Crystal & System & Method & Remark & Result \\
\hline
SiH$_2$I on Si-terminated tetragonal MoSi$_2$(112) with 4.0 N(CH$_3$)$_2$ nm⁻² preadsorbed & simulation cell of 1.24 nm² in the surface plane & rev-vdW-DF2 & this method missed its lab check on clean surfaces & formation energy referenced to gas-phase SiH$_4$, HI and H$_2$ -1.19 eV; ΔE$_{ads}$ relative to the clean surface (positive = weaker adsorption) 0.52 eV \\
Ta(cyclo[CCHCHCHCH]) adsorbed on Si-terminated TaSi2(10-12) precovered with 11.8 Si per nm² & 1.53 nm² cell & r²SCAN+rVV10//rev-vdW-DF2 & the same calculation in rev-vdW-DF2 missed its lab check on clean surfaces & E$_{form}$ (ref. Ta(s), CH$_4$(g), H$_2$(g)) 4.39 eV; ΔE$_{ads}$ relative to the clean surface (positive = weaker adsorption) -0.29 eV \\
C on Si's site near the interface of SiO2 on the polar faces of 4H-SiC & 2.1 Å into the amorphous SiO2 from interface 1, the Si face, (0001), of 4H-SiC against SiO2, at a site bonded to 4 O, Fermi level at the VBM of 4H-SiC, against graphite and Si & HISS & one site in one model; not checked against measurements & defect formation energy E$_f$ for q = +1 8.09 eV \\
SiCH3 adsorbed on Si-terminated NbSi2(10-12) precovered with 9.8 C per nm² & 1.53 nm² cell & r²SCAN+rVV10//rev-vdW-DF2 & the same calculation in rev-vdW-DF2 missed its lab check on clean surfaces; the surface itself rearranges; the layer rearranges into a lower form than its reference; the search may have missed a lower arrangement of the layer; may include a further rebuilding of the surface; the layer is metastable & formation energy referenced to gas-phase CH$_4$, SiH$_4$ and H$_2$ 0.81 eV; ΔE$_{ads}$ relative to the clean surface (positive = weaker adsorption) 1.43 eV \\